Computed values

We ran DFT-PBE on ZnHfO<sub>3</sub> (R3c, rhombohedral) (-1% isotropic strain within the (11-20) plane) and found that its out-of-plane strain normal to (11-20) is 0.818 %.
We ran DFT-PBEsol on TlInS2-III (P63/mmc) (+1% biaxial strain in the (11-20) plane) and found that its out-of-plane strain normal to (11-20) is -0.808 %.